At the r2SCAN+rVV10 level, CoCp2 adsorbed on α-cristobalite SiO2(101) with 4.9 F per nm² (coverage 0.61 per nm², intact) (remark: not checked against measurements) shows an adsorption energy (negative if bound) of -0.47 eV.

According to optB88-vdW//rev-vdW-DF2, Ir(CH2CHCH2)(CO)3 adsorbed on Ir(211) precovered with 2.2 CH2CHCH2 per nm² (1.82 nm² cell) (remark: the same calculation in rev-vdW-DF2 missed its lab check on clean surfaces; it may split as it lands) has an adsorption energy (negative if bound) of -3.40 eV.

At the HSE06-D3//r2SCAN+rVV10 level, CO/AlN(0001) with OH and H2O on the top-layer Al atoms in a 3:1 ratio (1.00 intact molecules per nm²) (remark: not checked against measurements; the slab has an unscreened polarization field; the surface is metastable, as it has a lower form) shows an adsorption energy (negative if bound) of -0.18 eV.

According to r2SCAN+rVV10, hexafluoroacetylacetone (enol) adsorbed on hydroxylated rutile SnO2(110), with 4.7 terminal OH and 4.7 bridging OH per nm² (0.78 intact molecules per nm²) (remark: not checked against measurements; depends on the slab's thickness) has an adsorption energy (negative if bound) of -0.86 eV.